r²SCAN run on Ti3OsGa5 [P-62m] finished: formation energy = -0.43 eV per atom
r²SCAN run on BaLu2NiO5 [P4/mbm] finished: formation energy = -3.03 eV per atom
HSE06+D3 run on cubic perovskite CsHgCl3 finished: formation energy = -1.43 eV per atom
GGA-PBE run on Lu3HfN4 [Pm-3m, no. 221] finished: formation energy = -1.75 eV per atom
HSE06+D3 run on Na2PbHg3Cl12 [P2/m, no. 10] finished: formation energy = -1.05 eV per atom
r²SCAN run on Li2La3Rh7 [R-3m, no. 166] finished: formation energy = -0.54 eV per atom
r²SCAN run on Mg10Pd9Au2 [I4mm] finished: formation energy = -0.68 eV per atom
r2SCAN+rVV10 run on ThAlCN [Cmcm] finished: formation energy = -1.06 eV per atom